DFT results

With DFT (r2SCAN), we obtain for dilute B_Si in Mn5Si3-type pentavanadium trisilicide a solution enthalpy at the solid solubility limit of 1.91 eV and a volume difference relative to the pure host of -6.6 Å³ per solute atom.

Calculations on Ga_Cu in chalcopyrite copper gallium sulfide with hybrid DFT (HSE06) (remark: further charges may be stable) yield an E(2+/0) - E_VBM of 1.45 eV and an E_CBM - E(2+/0) of 0.69 eV.

Calculations on the Na_Zn–N_O pair in wurtzite zinc oxide in No. 186 with DFT (r2SCAN) (remark: a level of Na_Zn may be missing) yield a binding energy (positive = bound) for N_O⁰ + Na_Zn⁻ -> (N_O–Na_Zn)⁻ of 0.20 eV.

With DFT (r2SCAN), we obtain for the (001) facet of orthorhombic ruthenium zinc silicide (Ru6ZnSi5) in No. 71 (Ru2ZnSi termination above Ru2Si2) a WF of 4.8 eV.

Calculations on C on S's site next to Ti on Mo's site in 2H-MoS2 in P63/mmc with hybrid DFT (HSE06) yield a magnetic moment (q = 0) of 0 μB, a magnetic moment (q = -1) of 1 μB and a magnetic moment (q = -2) of 0 μB.

Calculations on hexagonal BaGeTeO6(0001) in No. 188 (half a layer of Ba termination above 3 O) with DFT (r2SCAN) yield a surface energy per unit area of 0.9 J/m².

With DFT (r2SCAN), we obtain for C on O's site next to a vacancy of O in α-quartz SiO2 in P3221 (remark: C_O–v_O(+1) has rearranged away from the named sites; C_O–v_O(0) has rearranged away from the named sites) an E(+/0) - E_VBM of 2.78 eV.

With DFT (r2SCAN), we obtain for orthorhombic Mg3SeS2(001) in No. 71 (half a layer of MgSe termination above S) an average surface stress (fxx + fyy)/2 (positive in tension) of 0.7 N/m.

With r2SCAN+rVV10 with HSE06 band edges, we obtain for N_Te in tetragonal ordered CdTe0.5Se0.5 in No. 115 an E(0/−) - E_VBM of 0.06 eV and an E_CBM - E(0/−) of 1.29 eV.

With r2SCAN+rVV10, we obtain for PtVTe5 in Cmcm a net magnetic moment μ of 0.0 μ_B/atom.

Calculations on trigonal ordered Mg0.5Zn0.5Se(10-10) in No. 156 (MgSe termination above ZnSe, from the bulk band edges) with hybrid DFT (HSE06) yield a conduction band minimum below the vacuum level of 3.5 eV.

Calculations on V_O in orthorhombic yttrium oxytungstate in No. 19 (site at 0.08 0.84 0.03, multiplicity 4, Wyckoff letter a) with r2SCAN with HSE06 band edges (remark: further charges may be stable) yield an emission FWHM at 300 K for hole capture in charge state +1 of 0.73 eV.

Calculations on Mg on Cu's site in Cu3In2GaSe6 in C2 (site 2b at 0 0.25 0.5) with r2SCAN with HSE06 band edges yield an E(+/0) - E_VBM of 0.94 eV and an E_CBM - E(+/0) of 0.01 eV.

With hybrid DFT (HSE06), we obtain for Sn_In in ε-indium sulfide an E(+/0) - E_VBM of 1.39 eV and an E_CBM - E(+/0) of 0.00 eV.

With DFT (r2SCAN), we obtain for orthorhombic Ge3O4(110) in No. 55 (Ge termination above O) a surface relaxation Δz of the outer Ge atoms (relative to the slab center, outward positive) of -0.77 Å.

Calculations on a random alloy of Hf0.233Zr0.767C in Fm-3m with DFT (r2SCAN) yield an alloy mixing energy E_mix of 2.3 meV per atom, a solid-solution interaction parameter W of 0.026 eV per shared site, a crystal density of 7.93 g/cm3 and a V/V_Vegard − 1 of 0.0 %.